compound & space group & case & method & remark & result \\
\hline
β-Ga$_2$O$_3$ & C2/m & P-for-O substitution (P$_\text{O}$), 3-coordinated O site shared by two Ga tetrahedra, net charge -1, phosphorus shifted off the lattice site, phonon–carrier scattering omitted, N$_{defect}$ = 1×10^20 cm^-3, axes labeled so that a > c > b & PBEsol (partly with r2SCAN force constants) + T-matrix and Boltzmann transport & the same calculation in r2SCAN missed its lab check on dopants that give free carriers; the defect's scattering is probably a little low & a-axis phonon thermal conductivity at 300 K 10.3 W/(m K); κ$_{ph}$ (∥ b, T = 300 K) 16.0 W/(m K); lattice contribution to the thermal conductivity normal to both the a and b axes at 300 K 13.3 W/(m K) \\
4H-SiC & P63mc & P on Si's site next to a vacancy of Si, 4H polytype, charge -1, spin 1, on the hexagonal site of Si and the quasi-cubic site of Si, about Cs symmetry, nucleus: Si with 4 C at 1.82 to 1.90 Å, 1.82 Å from the atom with the most spin, mean of 2 alike & DD-PBE0 on HSE06 geometries & - & local spin population from Voronoi analysis 0.003 electrons \\
the gas-phase dissociative ionization e⁻ + MoH2F4 → MoHF4⁺ (rearranged) + H + 2 e⁻ & - & - & ωB97M-V//ωB97X-D3(BJ) & not checked against measurements; spin-contaminated; lacks the spin-orbit correction & thermochemical threshold E$_{th}$(0 K) 10.73 eV \\
H-covered Si(001)-2×1 & - & reaction SnH4(g) + H* → SnH3* + H2(g) (exchange with a surface group; the two bonds swap partners) at a surface Ge atom next to Ge, 2.36 nm² cell & transition-state theory on r2SCAN+rVV10 & not checked against measurements & decadic logarithm of the rate per available site in 1/s, from the gas phase over the barrier, at 1 Torr and 400 °C -9.3; decadic logarithm of the rate per available site in 1/s, from the gas phase over the barrier, at 1 Torr and 600 °C -6.4; decadic logarithm of the rate per available site in 1/s, from the gas phase over the barrier, at 1 Torr and 800 °C -4.5; decadic logarithm of the rate per available site in 1/s, from the gas phase over the barrier, at 1 Torr and 1000 °C -3.2; log10 of the surface reaction rate constant in s⁻¹, starting from the adsorbed state, at 400 °C -1.1 \\
an SnS-type monolayer of GeSe & - & at +4% strain along the zigzag axis with the other axis held, uniform polarization reversal at fixed lattice & DFT (PBEsol) & not checked against measurements & energy barrier for polarization reversal 2.06 meV per 4-atom cell \\
glassy InGaZnO$_4$ & - & O atom (bonded to 2 Ga and 1 Zn; 3.66 Å from the defect) at interstitial H (charge +1; as a hydroxyl; nearest metals Zn at 2.5 Å, Zn at 2.5 Å, In at 2.6 Å, Zn at 2.7 Å and Ga at 3.1 Å) & DFT (r2SCAN) & not checked against measurements; a learned potential made the glass; includes a lasting rearrangement of the glass; without the cell's charged background, about 0.2 eV higher per unit of positive charge; with the core hole its sign may differ & ΔE$_B$(O 1s, initial state) with respect to the pristine-film O average 0.34 eV; initial-state chemical shift of the O 1s XPS binding energy from the same atom's defect-free value -0.07 eV \\
wz-AlN with a cation-site Gd concentration of 16.7% & - & fully relaxed, single Al$_{40}$Gd$_8$N$_{48}$ SQS, single domain & DFT-LDA & not checked against measurements & piezoelectric constant e$_{33}$ 1.77 C/m2; piezoelectric constant e$_{31}$ -0.75 C/m2; piezoelectric constant e$_{15}$ -0.44 C/m2; thin-film piezoelectric stress constant e31,f (clamped) -1.49 C/m2 \\
CH$_2$C(O)CHC(CH$_2$)O* → CH$_2$C(O)CHC(CH)O* + H* on Mo(321) & - & - & harmonic transition-state theory on optB88-vdW//rev-vdW-DF2 & the same calculation in rev-vdW-DF2 missed its lab check on barriers & log10(k$_f$/s⁻¹) at 200 °C 8.3; log10(k$_f$/s⁻¹) at 300 °C 9.1; log10(k$_f$/s⁻¹) at 400 °C 9.6; log10 of the reverse rate constant in s⁻¹ at 300 °C, per site at unit coverages 2.2 \\
gaseous SnMe2(OMe) & - & name: methoxodimethyltin & B2GP-PLYP-D3(BJ)//ωB97X-D3(BJ) & not checked against measurements & vertical ionization energy 7.40 eV; AIE 6.47 eV; vertical EA 1.27 eV; AEA 1.93 eV; negative-ion vertical detachment energy 2.46 eV \\
β-Si3N4(0001) with 6.0 Cl and 6.0 NH per nm² & - & recoil ejection of H from the surface, kick along the outward normal to the H atom, which has 1 H-N bond to the surface and lies 1.01 Å below the highest atom, 1.50 nm² cell at 0 K, one trajectory after a recoil of 5.4 eV & r2SCAN molecular dynamics & - & attractive force drawing H back to the surface after 1.81 fs 5.17 eV/Å; attractive force drawing H back to the surface after 4.44 fs 3.67 eV/Å; attractive force drawing H back to the surface after 10.61 fs 0.41 eV/Å; attractive force drawing H back to the surface after 20.3 fs -0.14 eV/Å; attractive force drawing H back to the surface after 28.58 fs -0.11 eV/Å; attractive force drawing H back to the surface after 36.31 fs -0.03 eV/Å \\
gas-phase electron-impact dissociative ionization AlCl2Br + e⁻ → Br⁺ + AlCl2 + 2e⁻ & - & - & CCSD(T)//ωB97X-D3(BJ) & not checked against measurements & thermochemical threshold E$_{th}$(0 K) 15.93 eV \\
isolated N⁰–K⁰ atom pair & - & putative electronic ground state & scalar-relativistic r2SCAN & - & HOMO energy at 0.1 Å -3.27 eV; HOMO energy at 0.125 Å -2.34 eV; HOMO energy at 0.15 Å -1.89 eV; HOMO energy at 0.2 Å -1.79 eV; HOMO energy at 0.25 Å -2.03 eV; HOMO energy at 0.3 Å -2.19 eV \\
amorphous In-Zn oxide (In:Zn = 1:1) & - & O atom (bonded to 2 In and 2 Zn; 3.11 Å from the defect) at an O vacancy holding one H (charge +1; as H on metal; the missing O was bonded to 3 In and 1 Zn; nearest metals Zn at 1.9 Å, In at 2.2 Å, In at 2.6 Å, In at 2.7 Å and Zn at 2.7 Å) & LAK on r2SCAN geometries & such values missed their lab check; a learned potential made the glass & ¹⁷O quadrupole coupling C_Q (eQV_zz/h) -1.69 MHz \\
alpha-GaN & - & Al-for-Ga substitution neighboring interstitial F (Al$_\text{Ga}$–F$_\text{i}$), minimum-energy configuration at every charge state & DD-r2SCAN & not checked against measurements & relaxation volume ΔV$_{rel}$ of the +1 charge state, Fermi energy at the valence band edge 9.1 Å^3; relaxation volume in charge state +1 with the Fermi level at the conduction band minimum 15.1 Å^3; formation energy shift per percent of tensile biaxial (001) strain, q = +1, at E$_F$ = E$_V$ -76 meV/%; strain sensitivity of the defect formation energy under [100] uniaxial tensile stress, signed minimum over orientations (q = +1, Fermi level at VBM) -31 meV/%; formation energy change per unit tensile strain under [100] uniaxial stress, highest value over orientations, q = +1, E$_F$ at the valence band maximum -14 meV/% \\
gaseous bis(acetylacetonato)tin (Sn(acac)2) & - & O atom (bonded to C and Sn; one of 4 alike), in the isolated-molecule limit & r2SCAN on r2SCAN+rVV10 geometries & - & Q$_{Bader}$ of O (ground state) -1.23 e; Bader charge of O with the core hole (hole charge included) -0.74 e; max–min spread in initial-state O 1s chemical shifts among like atoms 0.33 eV \\
amorphous GeO2 & - & reaction Ge-O + HF → Ge-F + H-O of one molecule with one Ge-O bond, at one 1.73 Å bond picked for a low transition state, with the attacked Ge bonded to 4 O, and the leaving O to 2 Ge at an angle of 130° to the bond, before the molecule comes & r2SCAN+rVV10 & a learned potential made the glass & Bader atomic charge Q of the attacked germanium centre 2.52 e; QTAIM charge of the leaving O atom -1.26 e \\